{"formula": "Am9O16", "sg": "P-1", "xc": "DFT-r2SCAN", "nearest neighbours (Am–O) [Å]": 2.18}
{"formula": "C7H7AgO3S", "sg": "P21/c", "xc": "r2SCAN+rVV10 shifted to the HSE06 gap", "refractive index at 589 nm (at 28° from c)": 1.66, "refractive index at 589 nm (along b)": 1.84, "refractive index at 589 nm (at 24° from a)": 1.89}